Simulation summary

| Crystal | Symmetry | System | measured | Theory | Remark | Result |
|---|---|---|---|---|---|---|
| Zn2Ru4VNb | P4/mmm, No. 123 | under uniaxial strain of -0.5% in the [110] direction | - | r2SCAN | - | unit-cell parameter a 3.067 Å; unit-cell parameter c 11.87 Å; density ρ 10.10 g/cm³; ⟨d_NN⟩ 2.614 Å; shortest center-to-vertex distance in the Nb coordination polyhedron 2.658 Å; largest Nb–ligand distance in the first coordination shell 2.668 Å |
| ZnGeAs2 | Fdd2 | - | ZnGeAs2 (I-42d): density = 5.26 g/cm³ (298 K, pycnometry) | r2SCAN | - | unit-cell parameter a 8.024 Å; b lattice parameter 8.027 Å; unit-cell parameter c 11.20 Å; density ρ 5.299 g/cm³; ⟨d_NN⟩ 2.445 Å |
| RhIrMnV | Pmmm, No. 47 | - | - | PBEsol | doubtful | unit-cell parameter a 3.622 Å; b lattice parameter 3.769 Å; unit-cell parameter c 3.785 Å; density ρ 12.89 g/cm³; ⟨d_NN⟩ 2.614 Å; shortest center-to-vertex distance in the Mn coordination polyhedron 2.614 Å |
| K3AlF6 | Fm-3m | started as Fm-3m | - | HSE06 | - | unit-cell parameter a 8.621 Å; density ρ 2.678 g/cm³; ⟨d_NN⟩ 2.132 Å; min. NN distance for Al 1.813 Å |